V6CoGe in Pm-3 | DFT-r2SCAN | electrons per atom (filled shells, V 3d) 4.0 | band centre from the Fermi level (filled shells, V 3d) -1.79 eV | electrons per atom (filled shells, Co 3d) 7.7 | band centre from the Fermi level (filled shells, Co 3d) -2.48 eV | electrons per atom (filled shells, Ge 4s) 1.3 | band centre from the Fermi level (filled shells, Ge 4s) -9.97 eV
YFeNiP2 in I-4m2 | DFT-r2SCAN | resistivity times mean free path along worst axis 17.2 ×10⁻¹⁶ Ω m² | spin polarisation of current 33 %
TiNiPt2 in I4/mmm | DFT-r2SCAN | mean Bader charge (Ti) 1.64 e | mean Bader charge (Ni) 0.04 e | mean Bader charge (Pt) -0.84 e
Na2InUCl8 in P2/m | r2SCAN+U | electron density of states mass 0.53 m_e | effective density of conduction states at 300 K 9.7e+18 per cm³ | distance to the next conduction band of its spin 1.68 eV | distance to the conduction bottom of the other spin 0.12 eV | hole density of states mass 23 m_e | effective density of valence states at 300 K 2.8e+21 per cm³
LaPdSi3 in P2/m | DFT-r2SCAN | formation energy -0.7 eV/atom
Y5Co2Te in I4/mcm | DFT-r2SCAN | states at the Fermi level per eV per atom of its element (Y 4d) 0.58 | states at the Fermi level per eV per atom of its element (Co 3d) 0.45 | states at the Fermi level per eV per atom of its element (Te 5s) 0.008 | states at the Fermi level per eV per atom of its element (Te 5p) 0.073
TbNiC2 in Amm2 | DFT-r2SCAN (remark: metallic, and in good metals electrons carry most of the heat) | electronic thermal conductivity by Wiedemann Franz at 300 K 11 W/(m K) | bulk over shear modulus 1.61 | longitudinal sound speed 6.13 km/s | transverse sound speed 3.57 km/s | mean sound speed 3.96 km/s | Debye temperature 513 K | minimum lattice thermal conductivity 1.4 W/(m K)
Y2NbRuSi2 in P-4m2 | DFT-r2SCAN | states at the Fermi level per eV per atom of its element (Y 4d) 0.51 | states at the Fermi level per eV per atom of its element (Nb 4d) 0.81 | states at the Fermi level per eV per atom of its element (Ru 4d) 0.83 | states at the Fermi level per eV per atom of its element (Si 3p) 0.21
NaPu2F7 in R-3m | DFT-r2SCAN | distance to the next valence band of its spin 0.00 eV
LiCdCoF6 in C2/c | r2SCAN+U | electron density of states mass 11 m_e | effective density of conduction states at 300 K 9.1e+20 per cm³ | distance to the next conduction band of its spin 0.20 eV | hole mass 4.4 m_e | hole density of states mass 5.1 m_e | effective density of valence states at 300 K 2.9e+20 per cm³
MnAmO3 in Pnma | r2SCAN+U | field gradient Vzz (Mn) -0.75 ×10²¹ V/m² | field gradient's asymmetry (Mn) 0.63 | quadrupole coupling size (Mn) 5.95 MHz | highest NQR line (Mn) 1.67 MHz
K2Cu2VTe4 in C222 | r2SCAN+rVV10 | formation energy -0.6 eV/atom
SrAg6In6 in Immm | DFT-r2SCAN | absorption of a small sphere in water (400 to 700 nm) 13 μm²/μm³ | absorption of a small sphere in water (700 to 1350 nm) 2.8 μm²/μm³
ZrNbNi6 in P-6m2 | DFT-r2SCAN | plasma frequency 2.92 eV | rms Fermi velocity 2.80 ×10⁵ m/s | resistivity times mean free path 19.0 ×10⁻¹⁶ Ω m² | lowest plasma frequency 2.63 eV | highest plasma frequency 3.41 eV | resistivity times mean free path along best axis 11.4 ×10⁻¹⁶ Ω m²
Rb(UO2)2(C2O4)2(OH)·2H2O in P21/m | r2SCAN+U | density 3.85 g/cm³
RbBrO4 in Pnma | DFT-r2SCAN | bulk over shear modulus 2.34 | longitudinal sound speed 2.78 km/s | transverse sound speed 1.45 km/s | mean sound speed 1.62 km/s | Debye temperature 184 K | minimum lattice thermal conductivity 0.46 W/(m K)
LiTa3O8 in Pmma | r2SCAN with spin–orbit coupling | valence spin splitting 0.00 meV | valence spin splitting coefficient α 0.00 eV Å | conduction spin splitting 0.00 meV | conduction spin splitting coefficient α 0.00 eV Å
Zr2MnGe2 in C2/m | DFT-r2SCAN | field gradient Vzz (Mn) -2.98 ×10²¹ V/m² | field gradient's asymmetry (Mn) 0.72 | quadrupole coupling size (Mn) 23.7 MHz | highest NQR line (Mn) 6.58 MHz
Na3LiTh2Se6 in C2/m | r2SCAN with spin–orbit coupling | valence spin splitting 0.00 meV | valence spin splitting coefficient α 0.00 eV Å | conduction spin splitting 0.00 meV | conduction spin splitting coefficient α 0.00 eV Å
CaLa2HfO6 in P2_1/c | r2SCAN shifted to the HSE06 gap | refractive index at long wavelengths 1.97 | electronic permittivity 3.89 | refractive index at 589 nm 2.00 | birefringence at long wavelengths 0.044 | birefringence at 589 nm 0.047 | Abbe number 46
SmAlGe in I4_1md | DFT-r2SCAN | states at the Fermi level per eV per atom of its element (Sm 5d) 0.088 | states at the Fermi level per eV per atom of its element (Al 3p) 0.026 | states at the Fermi level per eV per atom of its element (Ge 4s) 0.004 | states at the Fermi level per eV per atom of its element (Ge 4p) 0.021
Fe3O4 in P2/m | r2SCAN+U shifted to the HSE06 gap | refractive index at long wavelengths 2.38 | electronic permittivity 5.66 | refractive index at 589 nm 2.22 | birefringence at long wavelengths 0.080 | birefringence at 589 nm 0.298 | onset of direct absorption at 1 per μm 1.21 eV [experiment: Fe3O4 (magnetite, Fd-3m): refractive index = 2.43 (at 589 nm)]
Co2NiIr in I-4m2 | DFT-r2SCAN | magnetic moment 1.4 μB/atom
AgCoO2 in P63/mmc | r2SCAN+U | volume 11 Å³/atom